Simulation summary

According to DFT (r2SCAN), K2Be(SO4)2·2H2O (#14) has an occupation n_3p per K atom of 6.0, a K 3p-band center vs. VBM (occupied states) of -10.89 eV, an occupation n_1s per H atom of 0.4, a H 1s-band center vs. VBM (occupied states) of -7.51 eV, an occupation n_3p per S atom of 1.2 and a S 3p-band center vs. VBM (occupied states) of -5.94 eV. According to DFT (r2SCAN), Ti3WMo2B4 (Amm2) has a V/N of 11.3 A^3/atom. At the r2SCAN+rVV10 shifted to the HSE06 gap level, Sr4TeS3 (#166) shows a refractive index in the long-wavelength limit of 2.17, a clamped-ion dielectric permittivity ε(∞) of 4.72, a refractive index n (λ = 589 nm) of 2.29, a birefringence Δn at long wavelengths of 0.007, a birefringence at 589 nm of 0.003 and a photon energy hν at the 1 per micron onset of direct absorption of 2.91 eV. At the DFT (r2SCAN) level, Mg2PtAg (Fm-3m) shows an interband ε2 at 0.5 eV of 32, an interband ε2 at 0.75 eV of 47, an interband ε2 at 1 eV of 38, an interband ε2 at 1.25 eV of 19, an interband ε2 at 1.5 eV of 9.6 and an interband ε2 at 2 eV of 5.7.